First-principles data

According to rev-vdW-DF2, the band of the rock of CH3 bonded to N (mixed with the rock of CH3 bonded to C; the lower in wavenumber of 2 such; 4 modes per cell) at the reacting site after the step O-H* + O-Hf(NEtMe)3* → (O)2Hf(NEtMe)2* + HNEtMe (earlier: Hf(NEtMe)4 binds at O-H and loses NEtMe as HNEtMe) on SiO2 (amorphous, surface OH: 4.1 nm⁻²) (lateral cell size 1.5 nm²) (remark: not checked against measurements; one small patch, and a learned potential made the glass; the product may have lower forms) has an IR band intensity per simulation cell (electric field along the surface normal) of 4.3 km/mol.